Within GGA-PBEsol, a neutral P-site vacancy (next to 1 Al and 3 In) in indium aluminum phosphide InAl2P3 [P3m1, no. 156] (-2.4% biaxial strain in the (0001) plane (cubic {111}), 24-atom supercell) is found to have a mean outward shift of the defect site's first shell of neighbours of -0.201 Å and a largest shift of a host atom of 0.374 Å.